First-principles data

ZrSi2 (space group Cmcm), 0.2 at.% excess Zr by r2SCAN + dilute-defect thermodynamics (remark: this method missed its lab check on diffusion in compounds; a lower path may exist) => effective activation energy at 300 °C of diffusion by the Zr vacancy, formation plus migration (along c) 8.44 eV, effective activation energy at 300 °C of diffusion by the divacancy, formation plus migration (along c) 5.80 eV, effective activation energy at 300 °C of diffusion by the Zr interstitial, formation plus migration (along c) 4.62 eV